Calculations on a Zn atom (bonded to 4 O; 2.57 Å from the defect) at an O vacancy holding one H (charge +1; as H on metal; the missing O was bonded to 2 Ga and 2 Zn; nearest metals Zn at 1.7 Å, Ga at 1.7 Å, Ga at 2.3 Å, Zn at 2.6 Å and Zn at 3.6 Å) in amorphous InGaZnO4 (a-InGaZnO4) with LAK on r2SCAN geometries (remark: such values missed their lab check; a learned potential made the glass) yield a ⁶⁷Zn quadrupole coupling constant (C_Q) of -17.3 MHz.